formula  space group  theory  remark  E_f [eV atom⁻¹]
orthorhombic CaPdMn  Imma  SevenNet-0 (machine-learned potential)  not the ground state  -0.22